Computed values

hexagonal WO3 (P6/mmm, no. 191); DFT (PBEsol); calculated smallest direct gap: 1.316 eV [expt.: WO3 (P21/c): smallest direct gap 3.5 eV (direct optical gap, photoelectrochemical)]